{"compound": "ordered Ge₀.₅Si₀.₅O₂", "space_group": "P2₁/c", "system": "(001) face, slab thickness = 7.0 Å", "method": "HSE06@PBE", "E_vac − E_VBM [eV]": 8.52}